Simulation summary

compound & symmetry & system & functional & remark & result & measured \\
\hline
orthorhombic NbO$_{6}$Sn$_{2}$Zr & Pmm2, no. 25 & - & optB88-vdW & - & DOS within ~0.2 eV of E$_{F}$ 0.240 states/eV per atom & - \\
A15 GaMo$_{3}$ & Pm$\bar{3}$n, no. 223 & - & PW91 & - & DOS within ~0.2 eV of E$_{F}$ 0.460 states/eV per atom & - \\
Sn2CSi & R3m & +1% biaxial strain in the (0001) plane & DFT-PBE & - & DOS within ~0.2 eV of E$_{F}$ 0.195 states/eV per atom; average band velocity magnitude at E$_{F}$ 3.748 10⁵ m/s; strain energy per atom 1.653 meV per atom; mean in-plane stress σ$_{∥}$ (positive = tensile) 1.410 GPa & - \\
ordered RuCl1.5Br1.5 & Amm2, orthorhombic & [100] axis strained uniaxially by +1% & r²SCAN+rVV10 & - & DOS within ~0.2 eV of E$_{F}$ 0.712 states/eV per atom & - \\
Hf3Zr2N5 & R-3m & -1% uniaxial strain along [1-100] & DFT-PBEsol & - & DOS within ~0.2 eV of E$_{F}$ 0.323 states/eV per atom; strain energy per atom 1.292 meV per atom; axial stress under uniaxial loading (tensile positive) -3.588 GPa & - \\
cubic AsNb$_{3}$ & Pm$\bar{3}$n, no. 223 & [001]–[110] shear strain: +1.12% & DFT-PBEsol & doubtful & DOS within ~0.2 eV of E$_{F}$ 0.455 states/eV per atom & - \\
Cr2HfZrN4 & Cmmm & -1.5% biaxial strain in the (001) plane & WC & - & DOS within ~0.2 eV of E$_{F}$ 0.351 states/eV per atom; spin polarisation of the electronic states near the Fermi level 13.44 %; highest spin moment of any atom 2.572 μ_B & - \\
Hf4ZrC5 & I4/mmm & +1.5% biaxial strain in the (001) plane, other dimensions held & LDA (VWN) & - & DOS within ~0.2 eV of E$_{F}$ 0.141 states/eV per atom & - \\
rhombohedral Co$_{2}$Fe$_{2}$Pd & R3m, no. 160 & - & AM05 & - & DOS within ~0.2 eV of E$_{F}$ 1.186 states/eV per atom; spin polarisation of the electronic states near the Fermi level -73.73 %; highest spin moment of any atom 2.769 μ_B & - \\
NaCl-type lanthanum monotelluride & - & biaxial ε$_{∥}$ = +1.5%, (110) plane & DFT-PBEsol & - & DOS within ~0.2 eV of E$_{F}$ 0.689 states/eV per atom; average band velocity magnitude at E$_{F}$ 6.433 10⁵ m/s; strain energy per atom 4.152 meV per atom; mean in-plane stress σ$_{∥}$ (positive = tensile) 1.354 GPa & - \\
tetragonal AlP$_{2}$Sb & P$\bar{4}$m2, no. 115 & - & r²SCAN+D3(BJ) & - & DOS within ~0.2 eV of E$_{F}$ 0.332 states/eV per atom; average band velocity magnitude at E$_{F}$ 5.262 10⁵ m/s & - \\
trigonal lanthanum titanium trioxide (LaTiO$_{3}$) & P3m1, no. 156 & in the LaYO$_{3}$ lattice & DFT-PBE & - & DOS within ~0.2 eV of E$_{F}$ 0.767 states/eV per atom; spin polarisation of the electronic states near the Fermi level 94.13 %; highest spin moment of any atom 0.773 μ_B & unstrained LaTiO3 (orthorhombic, Pnma): ordered moment 0.45 μB (for Ti, 10 K) \\
orthorhombic CuSn$_{2}$Zn$_{3}$ & Pmm2, no. 25 & biaxial ε$_{∥}$ = +0.5%, (100) plane & DFT (LDA) & - & DOS within ~0.2 eV of E$_{F}$ 0.294 states/eV per atom; mean in-plane stress σ$_{∥}$ (positive = tensile) 0.859 GPa & - \\
SnSi3C4 & Pm & - & DFT-PBE & - & DOS within ~0.2 eV of E$_{F}$ 0.203 states/eV per atom & - \\
tetragonal AgAl$_{4}$Cu & I422, no. 97 & - & PW91 & - & DOS within ~0.2 eV of E$_{F}$ 0.348 states/eV per atom & - \\
orthorhombic Nb$_{2}$Ru$_{4}$TaTi & Amm2, no. 38 & - & revPBE & - & DOS within ~0.2 eV of E$_{F}$ 0.945 states/eV per atom & - \\
orthorhombic N$_{4}$Nb$_{2}$TaZr & Pmm2, no. 25 & biaxial ε$_{∥}$ = +2.4%, (001) plane & DFT-r2SCAN & - & DOS within ~0.2 eV of E$_{F}$ 0.361 states/eV per atom & - \\
orthorhombic OTaTe & Pmn2$_{1}$, no. 31 & at 5 GPa & DFT-PBEsol & - & DOS within ~0.2 eV of E$_{F}$ 0.579 states/eV per atom & - \\
tetragonal Au$_{3}$Pd & I4/mmm, no. 139 & +1.5% strain along [001], no Poisson relaxation & DFT-PBEsol & - & DOS within ~0.2 eV of E$_{F}$ 0.331 states/eV per atom; average band velocity magnitude at E$_{F}$ 9.029 10⁵ m/s; strain energy per atom 2.270 meV per atom; axial stress under uniaxial loading (tensile positive) 3.006 GPa & - \\
rhombohedral BiTe$_{3}$ & R3m, no. 160 & - & DFT-PBEsol & - & DOS within ~0.2 eV of E$_{F}$ 0.692 states/eV per atom & - \\
orthorhombic AsBGaSb & Pmm2, no. 25 & - & revPBE & doubtful & DOS within ~0.2 eV of E$_{F}$ 0.052 states/eV per atom & - \\
orthorhombic B$_{2}$CoNi & Amm2, no. 38 & biaxial ε$_{∥}$ = +1.5%, (001) plane & BLYP & - & DOS within ~0.2 eV of E$_{F}$ 0.524 states/eV per atom; average band velocity magnitude at E$_{F}$ 3.283 10⁵ m/s & - \\
orthorhombic MnMoO$_{4}$ & Cmmm, no. 65 & at 5 GPa & rSCAN & - & DOS within ~0.2 eV of E$_{F}$ 0.380 states/eV per atom; spin polarisation of the electronic states near the Fermi level 6.82 %; highest spin moment of any atom 3.163 μ_B & - \\
trigonal AlN$_{2}$W & P3m1, no. 156 & +3% biaxial strain in (0001), no Poisson relaxation & PW91 & - & DOS within ~0.2 eV of E$_{F}$ 0.742 states/eV per atom; average band velocity magnitude at E$_{F}$ 2.239 10⁵ m/s & - \\